First-principles data

rev-vdW-DF2 predicts that NH3 adsorbed on Ir(111) precovered with hexafluoroacetylacetonate at 1.9 per nm² (1.61 nm² cell, hfac: hexafluoroacetylacetonate) has a Bader charge on the adsorbate (net) of 0.28 e, a work-function difference between the surface with and without the adsorbate of -0.39 eV and an ω_max of the adsorbate (harmonic) of 3409 cm-1.
r2SCAN+rVV10 gives InMe3 adsorbed on bare tetragonal SrTiO3(001), SrO-ended (undissociated, 0.83 molecules/nm²) (remark: the real surface's reconstruction is left out) a Bader charge on the adsorbate (net, positive for electron loss) of -0.17 e and an adsorption-induced vacuum level shift of 0.70 eV.
rev-vdW-DF2 predicts that SiHCl3 on Si-terminated tetragonal MoSi2(112) with 8.1 CO nm⁻² preadsorbed (lateral cell area: 1.24 nm²) (remark: the surface itself rearranges; the layer rearranges into a lower form than its reference; an adsorbed state may be short-lived; the layer has a lower arrangement that the search missed; may include a further rebuilding of the surface) has a Bader charge on the adsorbate (net) of 0.03 e, a work-function difference between the surface with and without the adsorbate of -0.08 eV and an ω_max of the adsorbate (harmonic) of 2264 cm-1.
rev-vdW-DF2 gives atomic nitrogen adsorbed on ruthenium (0001) with CH2CHCHCH2 preadsorbed at 2.0 per nm² (lateral cell area: 1.02 nm²) a Bader charge on the adsorbate (net) of -0.90 e, a work-function difference between the surface with and without the adsorbate of 0.09 eV and an ω_max of the adsorbate (harmonic) of 537 cm-1.
rev-vdW-DF2 predicts that CO adsorbed on C-precovered Rh(211) with 5.6 C atoms per nm² (lateral cell area: 1.07 nm²) (remark: the surface itself rearranges; the layer has a lower arrangement that the search missed) has a Bader charge on the adsorbate (net) of -0.24 e, a work-function difference between the surface with and without the adsorbate of 0.38 eV and an ω_max of the adsorbate (harmonic) of 1854 cm-1.
rev-vdW-DF2 predicts that Mo(CH2CHCH2)4 adsorbed on O-precovered Mo(110) with 11.4 O atoms per nm² (lateral cell area: 1.75 nm²) (remark: the layer has a lower arrangement that the search missed) has a Bader charge on the adsorbate (net) of 0.23 e, a work-function difference between the surface with and without the adsorbate of -1.35 eV and an ω_max of the adsorbate (harmonic) of 3179 cm-1.
r2SCAN+rVV10 gives RuO4 adsorbed on amorphous HfO2 with 6.7 F per nm² (coverage 0.84 per nm², intact) (remark: the gap nearly closes, so it's sensitive to the cell and method; one small patch, and a learned potential made the glass; the surface is metastable, as it has a lower form) a Bader charge on the adsorbate (net, positive for electron loss) of -0.17 e and an adsorption-induced vacuum level shift of -0.28 eV.
rev-vdW-DF2 predicts that SiH3 adsorbed on Si-terminated IrSi(011) (b < a < c) precovered with 5.7 F nm⁻² (lateral cell area: 1.57 nm²) (remark: the surface itself rearranges; the layer rearranges into a lower form than its reference; an adsorbed state may be short-lived) has a Bader charge on the adsorbate (net) of 0.68 e, a work-function difference between the surface with and without the adsorbate of -0.23 eV and an ω_max of the adsorbate (harmonic) of 2199 cm-1.
rev-vdW-DF2 gives Al(CH3)2 adsorbed on the Al/Co-terminated (110) surface of CoAl precovered with Al at 14.3 nm⁻² (lateral cell area: 0.91 nm²) (remark: an adsorbed state may be short-lived) a Bader charge on the adsorbate (net) of 0.12 e, a work-function difference between the surface with and without the adsorbate of 0.17 eV and an ω_max of the adsorbate (harmonic) of 3005 cm-1.
rev-vdW-DF2 gives AlH(CH3)2 on Al/Ni-terminated NiAl(110) with 3.2 preadsorbed PF3 per nm² (lateral cell area: 0.94 nm²) a Bader charge on the adsorbate (net) of 0.25 e, a work-function difference between the surface with and without the adsorbate of -0.12 eV and an ω_max of the adsorbate (harmonic) of 3045 cm-1.
rev-vdW-DF2 predicts that CH3CCH2 adsorbed on Ni/Si-terminated NiSi(010) (axes b < a < c) has a Bader charge on the adsorbate (net) of -1.40 e, an adsorption-induced work function shift Δφ for a surface area of 1.16 nm² per adsorbate of -0.31 eV and an ω_max of the adsorbate (harmonic) of 2990 cm-1.
r2SCAN+rVV10 predicts that Ti(OiPr)4 adsorbed on chlorinated rutile TiO2(110), with 2.6 terminal Cl and 2.6 bridging Cl per nm² (undissociated, 0.44 molecules/nm²) (remark: partly dissociated, with a bond stretched by over 18%; a bond of the surface opens) has a Bader charge on the adsorbate (net, positive for electron loss) of 0.29 e and an adsorption-induced vacuum level shift of -0.88 eV.
rev-vdW-DF2 predicts that SiH3SiH2 adsorbed on Ni-terminated δ-Ni2Si(100) (axes b < a < c) precovered with 22.9 Ni per nm² (lateral cell area: 1.05 nm²) (remark: a pose with a barely broken bond is lower; an adsorbed state may be short-lived) has a Bader charge on the adsorbate (net) of 0.22 e, a work-function difference between the surface with and without the adsorbate of -0.13 eV and an ω_max of the adsorbate (harmonic) of 2127 cm-1.
rev-vdW-DF2 predicts that Al(N(CH3)2) adsorbed on Al-terminated Ni2Al3(10-11) has a Bader charge on the adsorbate (net) of -0.54 e, an adsorption-induced work function shift Δφ for a surface area of 1.21 nm² per adsorbate of -0.28 eV and an ω_max of the adsorbate (harmonic) of 2994 cm-1.
rev-vdW-DF2 gives SiH2OCH(CH3)2 adsorbed on Ti5Si3(0001) exposing both Si and Ti atoms (remark: the program warned about an electronic state) a Bader charge on the adsorbate (net) of -0.69 e, an adsorption-induced work function shift Δφ for a surface area of 1.44 nm² per adsorbate of -0.49 eV and an ω_max of the adsorbate (harmonic) of 3022 cm-1.
rev-vdW-DF2 gives CH2CHC on the Si-terminated (110) surface of Mo5Si3 a Bader charge on the adsorbate (net) of -1.72 e, an adsorption-induced work function shift Δφ for a surface area of 1.01 nm² per adsorbate of -0.34 eV and an ω_max of the adsorbate (harmonic) of 3008 cm-1.
rev-vdW-DF2 gives Al(C2H5)3 adsorbed on Al-terminated θ-CuAl2(001) precovered with 1.1 iPr-amd per nm² (1.83 nm² cell, iPr-amd: N,N'-diisopropylacetamidinate) (remark: the surface itself rearranges; the layer rearranges into a higher form than its reference, and a lower one may exist) a Bader charge on the adsorbate (net) of -0.33 e, a work-function difference between the surface with and without the adsorbate of 0.08 eV and an ω_max of the adsorbate (harmonic) of 2998 cm-1.
rev-vdW-DF2 predicts that atomic I adsorbed on Al/Rh-terminated RhAl(110) precovered with 7.9 P per nm² (1.01 nm² cell) (remark: the layer has a lower arrangement that the search missed; the search may have missed a lower arrangement of the layer) has a Bader charge on the adsorbate (net) of -0.58 e, a work-function difference between the surface with and without the adsorbate of 0.29 eV and an ω_max of the adsorbate (harmonic) of 106 cm-1.
rev-vdW-DF2 gives COOH adsorbed on Al/Cu-terminated η2-CuAl(001) (axes b < c < a) a Bader charge on the adsorbate (net) of -0.97 e, an adsorption-induced work function shift Δφ for a surface area of 1.23 nm² per adsorbate of -0.29 eV and an ω_max of the adsorbate (harmonic) of 3472 cm-1.
rev-vdW-DF2 gives SiHI2 adsorbed on the CO-precovered Si-terminated NiSi2(111) surface (7.8 CO/nm²) (lateral cell area: 1.15 nm²) (remark: the layer rearranges into a lower form than its reference; an adsorbed state may be short-lived; the layer has a lower arrangement that the search missed; the layer is metastable) a Bader charge on the adsorbate (net) of -0.05 e, a work-function difference between the surface with and without the adsorbate of -0.21 eV and an ω_max of the adsorbate (harmonic) of 2174 cm-1.
r2SCAN+rVV10 predicts that Sn(NMe2)4 adsorbed on bare In0.5Ga0.5As(110) (undissociated, 0.51 molecules/nm²) (remark: partly dissociated, with a bond stretched by over 18%; the alloy is an ordered stand-in) has a Bader charge on the adsorbate (net, positive for electron loss) of -0.26 e and an adsorption-induced vacuum level shift of -0.67 eV.
r2SCAN+rVV10 gives InMe3 adsorbed on α-cristobalite SiO2(101) with 4.9 NH2 per nm² (undissociated, 0.61 molecules/nm²) (remark: the surface is metastable, as it has a lower form) a Bader charge on the adsorbate (net, positive for electron loss) of -0.09 e and an adsorption-induced vacuum level shift of 0.80 eV.
rev-vdW-DF2 predicts that atomic I adsorbed on Ru/Si-terminated CsCl-type RuSi(110) precovered with 16.5 Ru per nm² (lateral cell area: 0.97 nm²) (remark: the program warned about an electronic state) has a Bader charge on the adsorbate (net) of -0.11 e, a work-function difference between the surface with and without the adsorbate of -0.36 eV and an ω_max of the adsorbate (harmonic) of 127 cm-1.
r2SCAN+rVV10 predicts that acetic acid adsorbed on fluorinated hexagonal La2O3(0001), with 15.0 F per nm² (undissociated, 0.83 molecules/nm²) (remark: one of several forms of this termination; the surface is metastable, as it has a lower form) has a Bader charge on the adsorbate (net, positive for electron loss) of 0.03 e and an adsorption-induced vacuum level shift of -0.77 eV.